Simulation summary

compound  case  functional  remark  result
bare (100)-oriented germanium surface with asymmetric dimers in a primitive (2×2) pattern  Cl atom (in Cl2Ge; bonded to Ge, and to Ge of the surface; one of 2 alike) of reacted GeCl4 (split into Cl2Ge (on Ge) and 2 × Cl (on Ge)), surface coverage 0.78 nm⁻²  r2SCAN ΔSCF on r2SCAN+rVV10 geometries  its lab check passed, but had no case like this; other products may be lower  binding energy Eb of the chlorine 2p3/2 level with respect to the vacuum level of the surface without adsorbates (calibrated to one measured line) 203.78 eV
β-Si3N4(0001) surface terminated with 6.0 NH2 and 6.0 NH per nm²  band of the Si-N stretch of NH2 bonded to Si (mixed with the motion of the slab's own bonds; one mode per cell) at the reacting site before the step N-H* + SiCl4 → N-SiCl3* + HCl, slab model with a cell area of 1.5 nm²  rev-vdW-DF2  not checked against measurements  IR intensity per cell with the field normal to the surface 17 km/mol